Calculated properties

Within MACE-MPA-0 (machine-learned potential), BaSrLaTaO6 [Cm] (+1.5% uniaxial strain along [001]) is found to have a mean atomic volume of 16.2 Å3/atom.

K$_{6}$AsBi [No. 187] ((10$\bar{1}$0) biaxial strain, ε = -0.5%) was studied in HSE06, where its calculated energy gap equals 0.52 eV.

CaCoAuSi$_{2}$ [No. 119] was studied in PBEsol, where its minimum optical phonon frequency ω$_{min}$ at the Γ point (imaginary modes negative) equals 126.6 1/cm.

Within PBEsol, NbFe$_{2}$Ni$_{8}$ [No. 12] is found to have an average of the 12 shortest interatomic distances from the Ni site of 2.505 Å.

CuSb [No. 11] (at 8 GPa) was studied in LDA, where its electronic DOS in a window of about ±0.2 eV centered on the Fermi energy equals 0.386 states/eV per atom and its Fermi velocity averaged over the Fermi surface equals 9.986 10⁵ m/s.

Within r2SCAN, Sc$_{4}$Te$_{3}$Se [No. 225] is found to have a mean atomic volume of 24.5 Å3/atom.

Within r2SCAN, HfZrGe$_{2}$O$_{8}$ [No. 111] (remark: doubtful: two programs disagree under PBEsol) is found to have a real part of the complex refractive index at 589 nm of 2.384.

Within PBEsol, PdPt$_{2}$SbTe [No. 11] is found to have a ΔH$_{f}$ of -0.29 eV atom⁻¹.